Compound & Case & Method & Remark & Thermochemical threshold energy at 0 K [eV] \\
\hline
fragmentation of gaseous In(OH)₂ into In(OH) and OH⁻ upon electron capture & - & PBE0-D3(BJ)//ωB97X-D3(BJ) & not checked against measurements & 0.14 \\
gas-phase reaction e + HfCl(NH₃) → NH₃⁺ + HfCl + 2e & - & CCSD(T)//ωB97X-D3(BJ) & not checked against measurements & 11.19 \\
the gas-phase dissociative electron attachment e⁻ + NbH → Nb + H⁻ & - & CCSD(T)//ωB97X-D3(BJ) & not checked against measurements & 1.97 \\
gas-phase ion-pair formation e⁻ + InH2(NMe2) → InH2⁺ + NMe2⁻ + e⁻ & - & CCSD(T)//ωB97X-D3(BJ) & not checked against measurements & 8.98 \\
the gas-phase ion-pair formation e⁻ + AlHEt2 → AlEt2⁺ + H⁻ + e⁻ & - & B2GP-PLYP-D3(BJ)//ωB97X-D3(BJ) & not checked against measurements & 8.99 \\
gas-phase dissociative ionization e⁻ + Si(NH2)(OMe)3 → Si(OMe)3⁺ + NH2 + 2 e⁻ & - & r2SCAN-D4//ωB97X-D3(BJ) & not checked against measurements & 10.83 \\
breakup of a free Se(SiH₃) molecule into atomic selenium and SiH₃⁻ on electron capture & - & ωB97M-V//ωB97X-D3(BJ) & not checked against measurements & 1.74 \\
gas-phase electron-impact dissociative ionization XeF₃ + e⁻ → F⁺ + XeF₂ + 2e⁻ & - & ωB97M-V//ωB97X-D3(BJ) & not checked against measurements & 17.62 \\
the gas-phase dissociative electron attachment e⁻ + Sn(OH)(Me-amd) → Sn(OH)⁻ + Me-amd & Me-amd: N,N'-dimethylacetamidinato & B2GP-PLYP-D3(BJ)//ωB97X-D3(BJ) & not checked against measurements & 2.87 \\
gas-phase DI process e⁻ + Ir(CO)₃(NO) → 2e⁻ + Ir(CO)₃⁺ + NO & - & PBE0-D3(BJ)//ωB97X-D3(BJ) & not checked against measurements & 9.80 \\
the gas-phase dissociative ionization e⁻ + Ge(O)Me → GeMe⁺ + O + 2 e⁻ & - & B2GP-PLYP-D3(BJ)//ωB97X-D3(BJ) & not checked against measurements & 11.59 \\
gas-phase ion-pair formation e⁻ + GaMe3(AsH3) → GaMe2(AsH3)⁺ + CH3⁻ + e⁻ & - & PBE0-D3(BJ)//ωB97X-D3(BJ) & not checked against measurements & 8.46 \\
the gas-phase ion-pair formation e⁻ + Si(OMe)3(OEt) → Si(OMe)3⁺ + OEt⁻ + e⁻ & - & r2SCAN-D4//ωB97X-D3(BJ) & not checked against measurements & 9.66 \\
gas-phase ion-pair formation e⁻ + GaH2(NMe3) → GaH(NMe3)⁺ + H⁻ + e⁻ & - & r2SCAN-D4//ωB97X-D3(BJ) & not checked against measurements & 8.02 \\
the gas-phase dissociative ionization e⁻ + Ru(EtCp)Et(CO)2 → RuEt(CO)2⁺ + EtCp + 2 e⁻ & - & ωB97M-V//ωB97X-D3(BJ) & not checked against measurements & 10.73 \\
gas-phase DEA reaction e⁻ + ClF → Cl + F⁻ & - & r2SCAN-D4//ωB97X-D3(BJ) & not checked against measurements & -0.69 \\
the gas-phase dissociative electron attachment e⁻ + MeNH2 → CH2NH2⁻ + H & parent molecule: methylamine & r2SCAN-D4//ωB97X-D3(BJ) & not checked against measurements & 4.44 \\
gas-phase dissociative electron attachment e⁻ + AsCl2(OtBu) → AsCl(OtBu) + Cl⁻ & - & ωB97M-V//ωB97X-D3(BJ) & not checked against measurements & -0.27 \\
the gas-phase dissociative ionization e⁻ + BFI → BF + I⁺ + 2 e⁻ & - & r2SCAN-D4//ωB97X-D3(BJ) & not checked against measurements & 12.12 \\
electron-attachment-induced dissociation of gaseous SnF₄·THF into SnF₃·THF and a free F⁻ ion & thf: tetrahydrofuran & ωB97M-V//ωB97X-D3(BJ) & not checked against measurements & 1.45 \\
gas-phase dissociative electron attachment e⁻ + Ru(cod)(CO)2 → Ru(CO)2⁻ + cod & cod: 1,5-cyclooctadiene & r2SCAN-D4//ωB97X-D3(BJ) & not checked against measurements & 1.39 \\
gas-phase reaction e + SnCl(NH₂)₂ → NH₂⁺ + SnCl(NH₂) + 2e & - & ωB97M-V//ωB97X-D3(BJ) & not checked against measurements & 12.28 \\
gas-phase dissociative electron attachment e⁻ + SiCl2(OMe) → SiCl2 + OCH3⁻ & - & B2GP-PLYP-D3(BJ)//ωB97X-D3(BJ) & not checked against measurements & 1.60 \\
the gas-phase dissociative ionization e⁻ + AgCl(C2H4) → Ag(C2H4) + Cl⁺ + 2 e⁻ & - & ωB97M-V//ωB97X-D3(BJ) & not checked against measurements & 17.28 \\
gas-phase dissociative electron attachment e⁻ + B(CH2SiMe3)Cl2 → BCl2⁻ + CH2SiMe3 & - & ωB97M-V//ωB97X-D3(BJ) & not checked against measurements & 3.31 \\
gas-phase DEA reaction GaF₂Cl + e⁻ → GaF₂⁻ + Cl & - & CCSD(T)//ωB97X-D3(BJ) & not checked against measurements & 1.27 \\
gas-phase dissociative electron attachment e⁻ + GaH2(OMe) → GaH(OMe) + H⁻ & - & B2GP-PLYP-D3(BJ)//ωB97X-D3(BJ) & not checked against measurements & 2.79 \\
dissociative electron attachment to gas-phase C₃H₆ yielding H⁻ and CH₃CHCH & parent molecule: propene & ωB97M-V//ωB97X-D3(BJ) & not checked against measurements & 3.98 \\
the gas-phase ion-pair formation e⁻ + Sr(O2CH) → Sr⁺ + O2CH⁻ + e⁻ & - & PBE0-D3(BJ)//ωB97X-D3(BJ) & not checked against measurements & 6.96 \\
gas-phase DI process e⁻ + SiH(NH₂) → 2e⁻ + SiH⁺ + NH₂ & - & ωB97M-V//ωB97X-D3(BJ) & not checked against measurements & 12.31 \\
the gas-phase ion-pair formation e⁻ + V(NH2) → V⁺ + NH2⁻ + e⁻ & - & PBE0-D3(BJ)//ωB97X-D3(BJ) & not checked against measurements & 9.61 \\
the gas-phase dissociative electron attachment e⁻ + IrCp(C2Me2)(CO) → IrCp(C2Me2)⁻ + CO & C2Me2: 2-butyne & B2GP-PLYP-D3(BJ)//ωB97X-D3(BJ) & not checked against measurements & 1.33 \\